Calculated properties

At the GGA-PBEsol level, tetragonal Br2K3NaO (I4mm) shows an atomic volume of 29.3 Å^3/atom.